First-principles data

PBEsol predicts that polar orthorhombic (Pca21) HfO2 with Y on 12.5% of the cation sites and Nb on 12.5% of the cation sites (stress-free, one quasi-random Hf24Y4Nb4O64 cell, uniform polarization reversal through the tetragonal structure) (remark: the same calculation in r2SCAN+rVV10 missed its lab check; real films switch at far lower fields) has an intrinsic coercive field from the path's steepest slope (forward) of 10.8 MV/cm and an intrinsic coercive field from the path's steepest slope (backward) of 13.3 MV/cm. LDA predicts that wurtzite GaN with 16.7% Er on the cation sublattice (unstressed, one Ga40Er8N48 SQS, uniform polarity inversion across the flat-layer hexagonal state) (remark: the same calculation in r2SCAN+rVV10 missed its lab check; real films switch at far lower fields) has an intrinsic coercive field from the path's steepest slope (forward) of 30.7 MV/cm and an intrinsic coercive field from the path's steepest slope (backward) of 30.7 MV/cm. LDA predicts that cation-codoped polar orthorhombic HfO2 containing In (3.12% of cation sites) and Nb (3.12% of cation sites) (stress-free cell, one SQS of composition Hf30InNbO64, uniform +P to -P reversal, polar ↔ spacer layers) (remark: the same calculation in r2SCAN+rVV10 missed its lab check; real films switch at far lower fields) has an intrinsic coercive field from the path's steepest slope (forward) of 20.0 MV/cm and an intrinsic coercive field from the path's steepest slope (backward) of 20.1 MV/cm. PBEsol predicts that wurtzite GaN with 8.33% La on the cation sublattice (biaxially strained (0%) (0001) film, single Ga44La4N48 SQS, coherent polarization reversal through the layered hexagonal phase) (remark: the same calculation in r2SCAN+rVV10 missed its lab check; real films switch at far lower fields) has an intrinsic coercive field from the path's steepest slope (forward) of 40.3 MV/cm and an intrinsic coercive field from the path's steepest slope (backward) of 39.2 MV/cm.